Simulation summary

r2SCAN+rVV10 run on Pm-3n Mo3Si(100) on Pn-3m SiC2N4(100) finished: shortest nearest-neighbor distance across the interface = 2.28 Å, dipole-induced potential shift at the interface = -1.32 eV
r2SCAN+rVV10 run on Fm-3m Pd(111) on R-3m MgCN2(01-12) finished: shortest nearest-neighbor distance across the interface = 2.21 Å, dipole-induced potential shift at the interface = 1.22 eV
r2SCAN+rVV10 run on cubic silicon(111)/trigonal zirconium disulfide (0001) finished: shortest nearest-neighbor distance across the interface = 2.20 Å
r2SCAN+rVV10 run on P-3m1 PtSe2(0001) on F-43m AlSb(110) finished: shortest nearest-neighbor distance across the interface = 2.58 Å, dipole-induced potential shift at the interface = 0.40 eV